Calculated properties

We ran HSE12 on Al2S2Se in I41md and found that its calculated largest gap near EF is 4.189 eV and its calculated occupied-unoccupied gap is 4.189 eV.
We ran HSE on a Ni_Si center in LaPdGa2Si in C2 (1 in 5) and found that its density of states within about 0.4 eV of the Fermi energy is 0.306 states/eV per atom.
We ran r²SCAN on a C_i× center in Ti3HfCN3 in Amm2 (32-atom cell) and found that its density of states within about 0.4 eV of the Fermi energy is 0.334 states/eV per atom.
We ran GGA-PBEsol on LaPt4Ni in P6/mmm and found that its elastic stiffness constant C33 is 339.9 GPa, its elastic stiffness constant C44 is 81.97 GPa, its Poisson's ratio νH in the Hill approximation is 0.315, its longitudinal sound velocity vl (polycrystalline) is 4.455 km/s, its polycrystalline transverse sound velocity is 2.314 km/s and its Debye temperature from elastic wave velocities is 297.7 K.
We ran r2SCAN+SOC on a Pb_Sn center (site 1 of 3) in Zn3Al2Sn3N8 in Pm (1 in 6) and found that its density of states within about 0.4 eV of the Fermi energy is 0.133 states/eV per atom.
We ran GGA-PBEsol on Na2SnI3Cl in Amm2 and found that its longitudinal sound velocity vl (polycrystalline) is 2.378 km/s, its polycrystalline transverse sound velocity is 1.335 km/s and its Debye temperature from elastic wave velocities is 135.3 K.
When a Fe_Mn center in MnIn2S2Se2 in Cm (1 in 4) is calculated with r²SCAN, the density of states within about 0.4 eV of the Fermi energy is 0.172 states/eV per atom, the DOS spin polarization near EF is 36.25 %, the total magnetic moment per cell is 0.755 Bohr magnetons and the largest atomic spin magnetic moment is 4.219 Bohr magnetons.
We ran HSE on a Te_S center (site 2 of 2) in a sheet of ZrS2I2 (1 in 12) and found that its ΔE_sub is 0.7 eV.